[PBEsol] a single Cu adatom at an A step (with a square microfacet) of Ag(111): energy at the lower step edge relative to the terrace = -0.634 eV